ωB97X-D3(BJ) predicts that the transition state for the gas-phase protolysis reaction BCl3 + CH3CH2OH → BCl2OCH2CH3 + HCl (reaction path with 2S+1 = 1) has a H-Cl distance (forming bond) of 1.56 Å and a H-Cl Mayer bond order (forming bond) of 0.52. HSE06 on r²SCAN geometries predicts that an O atom (bonded to 1 In, 1 Ga and 2 Zn; 2.77 Å from the defect) at an O vacancy with one H 2.6 Å away (charge -1; as H on metal; the missing O was bonded to 3 In and 1 Zn; the metals nearest to the vacant site are Ga at 1.7 Å, In at 1.7 Å, In at 2.5 Å, In at 2.9 Å and Zn at 3.2 Å) in a-InGaZnO (In:Ga:Zn = 4:1:1) (remark: such values missed their lab check; a learned potential made the glass; metals trap two of the electrons, and in HSE06 such forms are almost never as stable as charge +1) has a quadrupole coupling C_Q of ¹⁷O of -2.38 MHz. r²SCAN+rVV10//rev-vdW-DF2 predicts that the reaction (CH3)2NNH2* → N(CH3)2* + NH2* on Ir(111) precovered with 1.9 (MeCp) per nm² (surface cell area 1.61 nm²) (remark: the same calculation in rev-vdW-DF2 missed its lab check on clean surfaces' barriers) has an activation barrier from the adsorbed reactant of 0.26 eV. rev-vdW-DF2 gives the reaction SiHCl3* → SiCl3* + H* on Ni-terminated δ-Ni2Si(100) (axes b < a < c) precovered with 22.9 Ni per nm² (1.05 nm² cell) (remark: this method missed its lab check on clean surfaces' barriers; the saddle is mainly another motion than the bond's breaking; it binds differently on the clean surface) an energy of the transition state less that on the clean surface, both relative to the gas of 0.56 eV. RPBE//r²SCAN+rVV10 predicts that the reaction O-Sb(OEt)2* + H2S → O-Sb(OEt)(SH)* + EtOH (co-reactant's ligand exchange; following O-H* + Sb(OEt)3 → O-Sb(OEt)2* + EtOH; the grafted Sb is bonded to one O of the surface) on α-cristobalite SiO2(101) with 4.9 Q3 silanols (single Si-OH) per nm² (1.63 nm² surface cell) (remark: not checked against measurements) has an adsorption energy before reaction (negative if bound) of 0.02 eV, a reaction energy (from the separated reactants to the separated products) of -0.29 eV, a reaction energy (from the separated reactants to the adsorbed products, before desorption) of 0.38 eV and a desorption energy of the gaseous product of -0.66 eV. r²SCAN+rVV10 predicts that a surface O atom (bonded to H and Hf, and to Ga of the adsorbate; donating an H bond to O; level with the adsorbate-free surface's top heavy atom) beside intact adsorbed GaCl3 on monoclinic HfO2(-111) hydroxylated to 2.3 bridged and 2.3 terminal OH groups/nm² (coverage 0.76 × 10¹⁴ cm⁻²) has a bond length O-H of 0.98 Å, a bond length O-Hf of 2.17 Å, a bond length O-Ga (to the adsorbate) of 1.86 Å and a hydrogen-bond length from H to its acceptor (donated to O) of 1.91 Å. G0W0@ωB97X-D3(BJ)//ωB97X-D3(BJ) gives gaseous B(CF3) (name: (trifluoromethyl)boron) a binding energy of occupied level 1 (counted from the highest, with levels of like energy grouped) of 10.5 eV, a binding energy of occupied level 2 (counted from the highest, with levels of like energy grouped) of 15.4 eV, a binding energy of occupied level 3 (counted from the highest, with levels of like energy grouped) of 15.9 eV, a binding energy of occupied level 4 (counted from the highest, with levels of like energy grouped) of 16.5 eV and a binding energy of occupied level 5 (counted from the highest, with levels of like energy grouped) of 17.5 eV. r²SCAN on HSE06 geometries predicts that Ca on Al's site next to a vacancy of N in wurtzite AlN (space group P63mc) (charge +1, spin 1/2, about Cs symmetry, nucleus: Al with 3 N at 1.82 to 1.85 Å, with the most spin, mean of 2 alike) (remark: the isotropic part lacks core polarization) has an isotropic ²⁷Al hyperfine coupling a of 103 MHz and an axial ²⁷Al hyperfine coupling b (A∥ = a + 2b) of 16.4 MHz. DD-RSH-CAM predicts that a Cd substitutional on Ge (Cd_Ge) in alpha-quartz GeO2 (space group P3_121) has a distance from the Cd atom to its nearest neighbour, O (charge 0) of 2.00 Å, a displacement of the Cd atom from the lattice site (charge 0) of 0.51 Å, a distance from the Cd atom to its nearest neighbour, O (charge -1) of 2.04 Å, a displacement of the Cd atom from the lattice site (charge -1) of 0.55 Å, a distance from the Cd atom to its nearest neighbour, O (charge -2) of 2.10 Å and a displacement of the Cd atom from the lattice site (charge -2) of 0.24 Å. transition-state theory on HSE06//r²SCAN+rVV10 with r²SCAN+rVV10's prefactor gives a single H adatom on bare monoclinic ZrO2(-111) (remark: the same calculation in r2SCAN+rVV10 missed its lab check on barriers; it may desorb before it hops; the saddle lies beneath the surface) a rate per path of hopping in the second easiest direction (25 °C) of 6.9e-21 s⁻¹, a rate per path of hopping in the second easiest direction (100 °C) of 3.2e-14 s⁻¹, a rate per path of hopping in the second easiest direction (250 °C) of 1.2e-06 s⁻¹ and a rate per path of hopping in the second easiest direction (400 °C) of 0.020 s⁻¹. B3LYP-D4/C-PCM with 12 explicit outer waters predicts that the neutral complex [Ba(HO2)(OH)(H2O)5] in water (capped trigonal prismatic, singlet, ligand bound by 1 OH, protonated at coordinated O; ligand, in any protonation state: peroxide) (remark: a species may have a lower form) has a mean bond length from Ba to the ligand's OH of 2.869 Å, a mean bond length from Ba to hydroxide of 2.638 Å, a mean bond length from Ba to water of 2.844 Å, a number of hydrogen bonds donated to the outer waters of 10 and a number of hydrogen bonds accepted from the outer waters of 7. LAK with a full core hole on r²SCAN geometries gives an O atom (neighbours In at 2.07 Å (which has 5 O), In at 2.08 Å (5 O), In at 2.11 Å (4 O)) in In2O3 in the amorphous state (sample 7, generated by quenching, no defect introduced, smeared by 1 eV, energy axis anchored to the peak position measured for ZnO) (remark: such values missed their lab check; a learned potential made the glass) an onset of the O K-edge absorption (where the cross-section reaches 0.25 Mb) of 531.23 eV, a centroid of the O K-edge absorption (over 528 to 548 eV) of 538.53 eV, a peak energy of the O K-edge absorption (1st of 4 peaks) of 533.2 eV, a peak energy of the O K-edge absorption (2nd of 4 peaks) of 536.0 eV, a peak energy of the O K-edge absorption (3rd of 4 peaks) of 540.1 eV and a peak energy of the O K-edge absorption (4th of 4 peaks) of 545.7 eV.